{"compound": "C14 SrMg2", "space_group": "P6_3/mmc", "method": "r²SCAN", "ρ [g/cc]": 2.41, "decomposition energy (negative if stable) [meV/atom]": -39, "cohesive energy [eV per atom]": 1.85, "Fermi-level density of states [per eV per atom]": 0.67}
{"compound": "Zr12Si3O28(PO4)F", "space_group": "P1", "system": "non-spin-polarized", "method": "r²SCAN", "ρ [g/cc]": 5.54, "cohesive energy [eV per atom]": 7.07}
{"compound": "FeCo4", "space_group": "I4/m", "method": "r²SCAN", "ρ [g/cc]": 8.70, "decomposition energy (negative if stable) [meV/atom]": 7, "cohesive energy [eV per atom]": 4.80, "Fermi-level density of states [per eV per atom]": 0.73}
{"compound": "Zr2GeSi3", "space_group": "C222_1", "method": "r²SCAN", "ρ [g/cc]": 5.54, "decomposition energy (negative if stable) [meV/atom]": 135, "cohesive energy [eV per atom]": 5.40, "Fermi-level density of states [per eV per atom]": 0.32}